[r2SCAN+rVV10] hydroxylated (010) face of β-phase Ga2O3 with singly coordinated OH at 5.8 nm⁻² and bridging OH at 5.8 nm⁻², band of the Ga-O stretch of OH bonded to Ga (mixed with the antisymmetric Ga-O stretch of OH bonded to two Ga; the 2nd highest in wavenumber of 3 such; 2 modes per cell), cell area 1.4 nm²: average interatomic distance in the bonds that stretch = 1.869 Å
[r2SCAN+rVV10] H–Si(100)(2×1) with one Si–H bond per dimer atom, band of the symmetric C-H stretch of CH2 bonded to C and N (one mode per cell) at the reacting site after the step Si-H* + Hf(NEtMe)4 → Si-Hf(NEtMe)3* + HNEtMe, cell area 1.2 nm² (remark: the product may have lower forms): average interatomic distance in the bonds that stretch = 1.108 Å, longitudinal Cartesian force constant between the bonded atoms = 25.8 eV/Å²
[r2SCAN+rVV10] aminated monoclinic HfO2(001), with 3.8 bridging NH2 and 3.8 bridging OH per nm², band of the O-H stretch of hydrogen-bonded OH bonded to two Hf (4 modes per cell), cell area 1.1 nm²: average interatomic distance in the bonds that stretch = 0.997 Å, longitudinal Cartesian force constant between the bonded atoms = 33.3 eV/Å², H···O hydrogen-bond length = 1.70 Å
[rev-vdW-DF2] low-cristobalite SiO2(101) (NH2 coverage: 4.9 nm⁻²), band of the N-H stretch of NH2 bonded to Hf and Si (the higher in wavenumber of 2 such; one mode per cell) at the reacting site after the step N-H* + HfCl4 → N-HfCl3* + HCl, cell area 1.6 nm² (remark: one of several forms of this termination; the product may have lower forms): average interatomic distance in the bonds that stretch = 1.026 Å
[rev-vdW-DF2] hydroxyl-covered (0001) face of alpha-Al2O3 with 15.3 bridged OH groups/nm², band of the antisymmetric N-C stretch of CH3 bonded to N (mixed with the bend of OH bonded to two Al; rock of CH3 bonded to N; one mode per cell) at the reacting site after the step O-H* + SiMe2(NMe2)2 → O-SiMe2(NMe2)* + HNMe2, cell area 1.4 nm² (remark: the product may have lower forms): average interatomic distance in the bonds that stretch = 1.461 Å
[r2SCAN+rVV10] diamond (111) slab with every top-layer C capped by a single H, band of the symmetric Hf-Cl stretch of Cl bonded to Hf (one mode per cell) at the reacting site after the step C-H* + HfCl4 → C-HfCl3* + HCl, cell area 0.9 nm² (remark: the product may have lower forms): average interatomic distance in the bonds that stretch = 2.322 Å, longitudinal Cartesian force constant between the bonded atoms = 14.8 eV/Å²
[rev-vdW-DF2] Ge(100)-2×1 saturated with one OH and one H per dimer (OH groups aligned on one side of the row), band of the O-H stretch of OH bonded to Ge (2 modes per cell) at the reacting site after the step O-H* + MoO2Cl2 → O-MoO2Cl* + HCl, cell area 1.3 nm² (remark: the product may have lower forms): average interatomic distance in the bonds that stretch = 0.975 Å
[r2SCAN+rVV10] pristine Ru(0001) slab, band of the Hf-Cl stretch of Cl bonded to Hf and Ru (2 modes per cell) at the reacting site after the step HfCl4 → HfCl3* + Cl*, cell area 1.0 nm² (remark: the product may have lower forms): average interatomic distance in the bonds that stretch = 2.405 Å, longitudinal Cartesian force constant between the bonded atoms = 9.5 eV/Å²